Calculated properties

formula  symmetry  system  functional  result
double perovskite Ba2FeMoO6  Fm-3m  W substituting for Mo, 1 in 4  DFT (PBE)  substitution energy E_sub -0.73 eV
TiGe2O6  C2, no. 5  -  DFT (PBE)  computed band gap 3.97 eV